FeCo4Zn3 (space group P4/mmm)
functional: DFT (PBEsol)
lowest optical phonon at the zone centre (negative if imaginary): 112.0 cm⁻¹